Simulation summary

La4AgO7 in C2/m | DFT-PBEsol | ΔEf -2.98 eV per atom
Mg2GaN in R-3m | RPA@r2SCAN | ΔEf -0.49 eV per atom
MnPb2 in I4/mcm | DFT (LDA) (remark: not the ground state) | ΔEf 0.34 eV per atom
MoNb3Se2Te6 in P3m1 | r2SCAN+rVV10 | ΔEf -0.57 eV per atom
WMoIr2Ni4 in Amm2 | PET-OMat-S (machine-learned potential) | ΔEf -0.16 eV per atom
RhSr2Zn in P2_1/m | mBEEF (remark: doubtful: it includes the strain energy of another functional's geometry) | ΔEf -0.33 eV per atom
PbGe2SeTe2 in Immm | LAK (remark: doubtful: it includes the strain energy of another functional's geometry) | ΔEf -0.07 eV per atom
Nb4SiC3 in P63/mmc | DFT (r2SCAN) | ΔEf -0.66 eV per atom
CCo2Sn2Y2 in C2/m | PET-OMat-S (machine-learned potential) | ΔEf -0.49 eV per atom
Cd3Pb2SeTe4 in Cm | AM05 (remark: doubtful: it includes the strain energy of another functional's geometry) | ΔEf -0.26 eV per atom
Cu2MgSSnTe3 in Cm | DFT (r2SCAN) | ΔEf -0.46 eV per atom
CoNb15 in Cmmm | SevenNet-0 (machine-learned potential) | ΔEf 0.02 eV per atom
HfV3C3Si in R3m | MACE-MPA-0 (machine-learned potential) | ΔEf -0.55 eV per atom
PdPt5Ti4 in P4/mmm | hybrid DFT (HSE06) | ΔEf -0.87 eV per atom
Be4P3Rb in R-3m | hybrid DFT (HSE06) (remark: doubtful: it includes the strain energy of another functional's geometry) | ΔEf -0.37 eV per atom
As2Cs3Na3 in P3m1 | DFT-PBEsol | ΔEf -0.33 eV per atom
Ga2Hf3 in P4/mbm | DFT-PBEsol | ΔEf -0.49 eV per atom
Hg2MgS3 in P-3m1 | DFT-PBEsol | ΔEf -0.48 eV per atom
BaTiP2 in P4/nmm | DFT (r2SCAN) | ΔEf -1.26 eV per atom
Mg5ZnS2Te4 in P3m1 | hybrid DFT (HSE06) | ΔEf -1.07 eV per atom
Cd6HgTe7 in R3m | DFT-PBEsol | ΔEf -0.34 eV per atom
MgIn2Se4 (magnesium indium selenide) in I-4 | rev-vdW-DF2 | ΔEf -0.73 eV per atom
SnSi2 in P6/mmm | DFT (LDA) (remark: doubtful: it includes the strain energy of another functional's geometry) | ΔEf 0.38 eV per atom
AsBiCaO6 in P312 | DFT-PBEsol | ΔEf -1.60 eV per atom
Ag2AuSbTe4 in I-42m | DFT (r2SCAN) | ΔEf -0.04 eV per atom
ClCs3O4S in P-43m | DFT (r2SCAN) | ΔEf -1.98 eV per atom
AgBiSr2 in Pm-3m | WC (remark: doubtful: it includes the strain energy of another functional's geometry) | ΔEf -0.63 eV per atom
AgCu6In in P-6m2 | DFT (r2SCAN) | ΔEf 0.04 eV per atom
Au2Ba3OSr in P1 | optB88-vdW (remark: doubtful: it includes the strain energy of another functional's geometry) | ΔEf -1.31 eV per atom
AlSe2 in Pa-3 | PBEsol+D3(BJ) (remark: doubtful: it includes the strain energy of another functional's geometry) | ΔEf -0.53 eV per atom
Bi3Ga3InP in Pmm2 | hybrid DFT (HSE06) (remark: doubtful: it includes the strain energy of another functional's geometry) | ΔEf -0.07 eV per atom
MgOs2Ta in P4/mmm | RPA@r2SCAN (remark: doubtful: it includes the strain energy of another functional's geometry) | ΔEf -0.13 eV per atom